Mo2TiCN2 in Cm, monoclinic; DFT-PBEsol; lowest optical phonon at the zone centre (negative if imaginary): 259.1 cm⁻¹; electron-phonon coupling constant λ: 0.129; electrons' mean free path at 300 K: 16.11 nm